{"formula": "non-crystalline HfO2 with 6.7 surface OH groups per square nanometer", "case": "bis(cyclopentadienyl)cobalt adsorbed, 1.19 nm² supercell, gas pressure 10 Pa", "xc": "transition-state theory on HSE06-D3(BJ)//r2SCAN+rVV10", "remark": "not checked against measurements; one patch of a glass that a learned potential made", "log10 of the equilibrium fractional coverage by the intact molecule at 250 °C, ignoring reactions": -1.6}
{"formula": "non-crystalline SiO2 with 4.1 surface OH groups per square nanometer", "case": "MoO2Cl2 adsorbed on a full inhibitor layer of phenol (bound by phenol + OH* → C6H5O* + H2O; 4.1 per nm²), 1.45 nm² supercell, gas pressure 10 Pa", "xc": "transition-state theory on HSE06-D3(BJ)//r2SCAN+rVV10", "remark": "not checked against measurements; one patch of a glass that a learned potential made; the slab has a lower form; with estimated vibrations", "log10 of the equilibrium fractional coverage by the intact molecule at 400 °C, ignoring reactions": -8.7}